BaIrSn2Ge [I4mm] by r2SCAN meta-GGA → Ba 5d projected DOS at the Fermi level (states/eV per Ba atom) 0.28, Ir 5d projected DOS at the Fermi level (states/eV per Ir atom) 0.42, Sn 5s projected DOS at the Fermi level (states/eV per Sn atom) 0.073, Sn 5p projected DOS at the Fermi level (states/eV per Sn atom) 0.33, Ge 4s projected DOS at the Fermi level (states/eV per Ge atom) 0.032, Ge 4p projected DOS at the Fermi level (states/eV per Ge atom) 0.35
BaMgPdAl [R3m] by r2SCAN meta-GGA → imaginary part of the interband dielectric function at 0.5 eV 46, imaginary part of the interband dielectric function at 0.75 eV 34, imaginary part of the interband dielectric function at 1 eV 23, imaginary part of the interband dielectric function at 1.25 eV 15, imaginary part of the interband dielectric function at 1.5 eV 13, imaginary part of the interband dielectric function at 2 eV 5.8